NaPaO3 [R3c], (11-20) surface; r2SCAN+rVV10; E_surf 1.21 J m-2
B2 CoHf, (210) surface; DFT (r2SCAN); E_surf 2.53 J m-2
holmium pyrogermanate (Ho2Ge2O7) [C2/m], (110) surface; DFT (r2SCAN); E_surf 1.05 J m-2
O16Pd3Zn10 [Pmmm], (110) surface; DFT (r2SCAN); E_surf 0.99 J m-2